* cubic Ti<sub>2</sub>AlSe<sub>4</sub> in #227: r²SCAN+rVV10 maximum local moment m<sub>max</sub> 1.09 Bohr magnetons, saturation magnetic polarisation J<sub>s</sub> 0.00 T, magnitude of the spin polarisation P at the Fermi energy 0.00 %, magnetic energy difference ΔE = E<sub>other</sub> − E<sub>FM</sub> (lowest-energy other order) -20 meV per magnetic atom